r²SCAN predicts that CoRuGaAl (F4̄3m, #216) has a shortest Co–Al distance of 2.53 Å, a shortest Co–Ga distance of 2.53 Å and a shortest Ru–Ga distance of 2.53 Å. HSE predicts that GaOF (P4₁2₁2, #92) has a calculated E_gap of 5.07 eV. r²SCAN shifted to the HSE06 gap gives SrAgSbS3 (P21/m) a n(0) of 2.84, an electronic dielectric constant of 8.08, an optical constant n at 589 nm of 3.24, a long-wavelength Δn of 0.169, a double refraction for 589 nm light of 0.286 and a photon energy hν at the 1 per micron onset of direct absorption of 2.04 eV. r²SCAN predicts that nickel trialuminide (NiAl₃) (P4₂/n, #86) has an average Ni Bader charge of -3.82 e and an average Al Bader charge of 1.27 e. HSE predicts that K₂Mg₂TeO₆ (C2/m, #12) has a calculated E_gap of 4.96 eV. HSE gives SrMoO₃(HAsO₄)·H₂O (C2/c, #15) a calculated minimum direct band gap of 4.78 eV and a calculated electronic band gap Eg with SOC included of 4.78 eV. r²SCAN predicts that AuAlSn (P4/nmm, #129) has an Au 5d electron count per atom (filled states) of 9.5, a normalized first moment of the occupied Au 5d projected density of states about EF of -6.06 eV, an Al 3p electron count per atom (filled states) of 2.1, a normalized first moment of the occupied Al 3p projected density of states about EF of -4.31 eV, a Sn 5s electron count per atom (filled states) of 1.5 and a normalized first moment of the occupied Sn 5s projected density of states about EF of -7.32 eV. HSE predicts that TlCuMn₂Cl₈ (P3̄, #147) has a largest sphere-integrated Mn moment magnitude of 4.20 μB, a largest sphere-integrated Cu moment magnitude of 0.76 μB and a largest sphere-integrated Cl moment magnitude of 0.10 μB. r²SCAN+SOC predicts that Na₅Al(PO₄)₂F₂ (P3̄, #147) has a spin-splitting energy ΔE (VB) of 0.00 meV, a spin-splitting coefficient αVB of 0.00 eV Å, a conduction-band spin splitting of 0.00 meV and a linear spin-splitting coefficient of the conduction band of 0.00 eV Å. r²SCAN gives Cu4InP10 (R3m) a K0 of 68 GPa. r²SCAN+rVV10 gives In₄GaBi₃ (C2/m, #12) an average In Bader charge of 0.12 e, an average Ga Bader charge of -0.12 e and an average Bi Bader charge of -0.12 e. r²SCAN+SOC predicts that ZrS₂Br₁₂ (R3̄m, #166) has a spin-splitting energy ΔE (VB) of 0.00 meV, a spin-splitting coefficient αVB of 0.00 eV Å, a conduction-band spin splitting of 0.00 meV and a linear spin-splitting coefficient of the conduction band of 0.00 eV Å. r²SCAN predicts that ZrTi₂Al (Cmcm, #63) has a formation energy from the elements of -0.28 eV per atom. r²SCAN predicts that Ba₂Pt₂Au (Immm, #71) has a free-carrier plasma frequency of 3.34 eV, a root-mean-square Fermi velocity of 5.95 ×10⁵ m/s, a ρ·λ of 28.7 ×10⁻¹⁶ Ω m², a minimum plasma energy ħω_p of 2.00 eV, a largest principal plasma frequency of 4.25 eV and an electrical resistivity times electron mean free path (ρ·λ) for transport along the best axis of 22.0 ×10⁻¹⁶ Ω m². r²SCAN predicts that CrIr₂Pd (R3̄m, #166) has a density of states at the Fermi level of 0.84 per eV per atom. r²SCAN gives Gd3O4Br (Cmcm) a VB1–VB2 splitting in the spin channel of the VBM of 0.02 eV. r²SCAN predicts that ZrPdAl₂ (Cmcm, #63) has a free-carrier plasma frequency of 3.89 eV, a root-mean-square Fermi velocity of 5.27 ×10⁵ m/s, a ρ·λ of 18.5 ×10⁻¹⁶ Ω m², a minimum plasma energy ħω_p of 3.55 eV, a largest principal plasma frequency of 4.27 eV and an electrical resistivity times electron mean free path (ρ·λ) for transport along the best axis of 15.5 ×10⁻¹⁶ Ω m². r²SCAN gives CoIr₂Ga₄ (R3̄m, #166) a calculated E_gap of 0.00 eV. r²SCAN predicts that Mg₄AuGa₃ (P4/mmm, #123) has an absorption cross section per particle volume (C_abs/V) for a small sphere immersed in water, 400 to 700 nm of 14 μm²/μm³ and an absorption cross section per particle volume (C_abs/V) for a small sphere immersed in water, 700 to 1350 nm of 0.75 μm²/μm³. r²SCAN+rVV10 predicts that BiMnSe₂Br (Pnma, #62) has an elastic tensor component C44 of 31.3 GPa, an elastic tensor component C55 of 23.9 GPa and an elastic tensor component C66 of 20.9 GPa. r²SCAN+rVV10 gives CdAt₂ (P3̄m1, #164) a formation energy from the elements of -0.52 eV per atom. r²SCAN predicts that Ta2WMn (Pmma) has an imaginary part of the interband dielectric function at 3 eV of 20 and an imaginary part of the interband dielectric function at 5 eV of 18. r²SCAN predicts that La2Pd4GaSn (P-3m1) has a main component Vzz of the EFG tensor at La of -6.77 ×10²¹ V/m², an electric field gradient asymmetry η at the lanthanum nucleus of 0.00, a magnitude of the La quadrupole coupling constant of 33.7 MHz, a highest ν_NQR(La) of 7.23 MHz, a main component Vzz of the EFG tensor at Ga of 10.6 ×10²¹ V/m² and an electric field gradient asymmetry η at the gallium nucleus of 0.00. r²SCAN+rVV10 predicts that C₃₄H₄₄ (P1̄, #2) has a shortest C–H distance of 1.08 Å and a dNN(C–C) of 1.37 Å.